Computed values

cubic TiRu (Pm3̄m), constrained to the ScRu lattice by GGA-PBE => average distance from each atom to its closest neighbor 2.780 Å, mean bond length between the Ti site and its 8 nearest neighbours 2.780 Å